First-principles data

1. LiMgPdSn-type AlCoFeV: PBEsol V/N 11.4 Å3/atom
2. GaAl2P3 (space group P3m1): LDA V/N 19.9 Å3/atom